Computed values

Task: estimate the RPBE//r²SCAN+rVV10 result for the reaction Al(dmae)* + 2 F* → Al vacancy + AlF2(dmae)(g) (dmae = 2-dimethylaminoethoxide) at a top Al atom (originally bonded to 3 F and 3 O) on fluorinated α-Al2O3(0001), with 10.2 F per nm² (in a rebuilt form of the surface, 1.37 nm² cell) (remark: not checked against measurements; the surface has many rebuilt forms, and lower ones may exist).
Answer: etch product desorption energy 3.39 eV